Calculated properties

Compound; Symmetry; Case; Theory; Remark; Result
pyrochlore Y2Ge2O7; Fd-3m; Y vacancy; r2SCAN with HSE06 band edges; -; "unpaired-spin count for q = +3 0.00; unpaired-spin count for q = 0 1; unpaired-spin count for q = -1 0.00; unpaired-spin count for q = -2 1; unpaired-spin count for q = -3 0.00"
Cs2Pd(N3)4; P21/c; Cs vacancy; r2SCAN with HSE06 band edges; further charges may be stable; "unpaired-spin count for q = 0 1; unpaired-spin count for q = -1 0.00"
indium monophosphide (InP); -; tin substitutional on phosphorus; r2SCAN+rVV10 with HSE06 band edges; -; "unpaired-spin count for q = 0 1; unpaired-spin count for q = -1 0.00"
3C-carborundum; -; barium substitutional on silicon; r2SCAN with HSE06 band edges; -; "unpaired-spin count for q = +2 2; unpaired-spin count for q = 0 2; unpaired-spin count for q = -1 1"
brannerite-type magnesium metavanadate; -; oxygen interstitial; r2SCAN with HSE06 band edges; -; "unpaired-spin count for q = +3 1; unpaired-spin count for q = +2 0.00; unpaired-spin count for q = +1 1; unpaired-spin count for q = 0 0.00; unpaired-spin count for q = -2 0.00"
Hf2TiS6; C2/m, No. 12; titanium vacancy; r2SCAN+rVV10 with HSE06 band edges; -; "unpaired-spin count for q = +4 0.00; unpaired-spin count for q = +3 1; unpaired-spin count for q = +2 0.00; unpaired-spin count for q = 0 0.00; unpaired-spin count for q = -2 0.00"
LaCuHf2N4; Cmcm, No. 63; antisite copper on the hafnium sublattice; r2SCAN with HSE06 band edges; further charges may be stable; "unpaired-spin count for q = -1 0.00; unpaired-spin count for q = -2 1; unpaired-spin count for q = -3 0.00"
ordered GaAs0.875P0.125; F-43m, No. 216; oxygen substitutional on arsenic, at (0, 0, 0), Wyckoff 4a; r2SCAN with HSE06 band edges; further charges may be stable; "unpaired-spin count for q = +1 0.00; unpaired-spin count for q = 0 1"
3R-MoSeS; R3m; Se on Mo's site; r2SCAN+rVV10 with HSE06 band edges; -; "unpaired-spin count for q = 0 0.00; unpaired-spin count for q = -1 1; unpaired-spin count for q = -2 0.00"
IrSiS; P21/c, No. 14; nitrogen substitutional on sulfur; r2SCAN with HSE06 band edges; -; "unpaired-spin count for q = 0 1; unpaired-spin count for q = -1 0.00"
Ti2RhIrAs2; Pm, No. 6; iridium vacancy, 1b (0.69, 0.5, 0.56); r2SCAN with HSE06 band edges; -; "unpaired-spin count for q = +1 0.00; unpaired-spin count for q = 0 1"
Mg2SnSiP4; I-4, No. 82; aluminum substitutional on tin; r2SCAN with HSE06 band edges; further charges may be stable; "unpaired-spin count for q = 0 1; unpaired-spin count for q = -1 0.00"
Ga2TeS2; I41md, No. 109; nitrogen substitutional on sulfur; r2SCAN+rVV10 with HSE06 band edges; further charges may be stable; "unpaired-spin count for q = 0 1; unpaired-spin count for q = -1 0.00"
thortveitite-type dizinc pyrophosphate; -; europium substitutional on zinc; r2SCAN with HSE06 band edges; -; "unpaired-spin count for q = +1 6; unpaired-spin count for q = 0 7"
Ba2YAlSe5; P-1; Y on Al's site; r2SCAN+rVV10 with HSE06 band edges; -; "unpaired-spin count for q = +1 1; unpaired-spin count for q = 0 0.00"
Na3As-type trilithium phosphide; -; silicon substitutional on phosphorus; r2SCAN with HSE06 band edges; -; "unpaired-spin count for q = +1 2; unpaired-spin count for q = 0 1; unpaired-spin count for q = -1 0.00"
NaCa2IO6; P21/c, No. 14; lithium substitutional on calcium; r2SCAN with HSE06 band edges; further charges may be stable; "unpaired-spin count for q = 0 1; unpaired-spin count for q = -1 0.00"
K2SrP4O12; I-4, No. 82; antisite potassium on the strontium sublattice; r2SCAN with HSE06 band edges; further charges may be stable; "unpaired-spin count for q = 0 1; unpaired-spin count for q = -1 0.00"
Tb3CuSiSe7; P63, No. 173; silicon vacancy; r2SCAN with HSE06 band edges; further charges may be stable; "unpaired-spin count for q = +1 1; unpaired-spin count for q = 0 0.00; unpaired-spin count for q = -2 0.00; unpaired-spin count for q = -4 0.00"
LiMg2RuH7; P63/mmc, No. 194; antisite ruthenium on the magnesium sublattice; r2SCAN with HSE06 band edges; further charges may be stable; "unpaired-spin count for q = -3 1; unpaired-spin count for q = -4 0.00"
ordered MgTe0.5Se0.5; P3m1, No. 156; nitrogen substitutional on selenium; r2SCAN+rVV10 with HSE06 band edges; further charges may be stable; "unpaired-spin count for q = 0 1; unpaired-spin count for q = -1 0.00"
BaMgTe2; Pnma; Al on Mg's site; r2SCAN+rVV10 with HSE06 band edges; -; "unpaired-spin count for q = +1 0.00; unpaired-spin count for q = 0 1; unpaired-spin count for q = -1 0.00"
Mg5CdO6; C2/m, No. 12; oxygen interstitial; r2SCAN with HSE06 band edges; further charges may be stable; "unpaired-spin count for q = 0 0.00; unpaired-spin count for q = -1 1; unpaired-spin count for q = -2 0.00"
α-aluminum trifluoride; R-3c, No. 167; interstitial hydrogen atom; r2SCAN with HSE06 band edges; -; "unpaired-spin count for q = +1 0.00; unpaired-spin count for q = 0 1; unpaired-spin count for q = -1 0.00"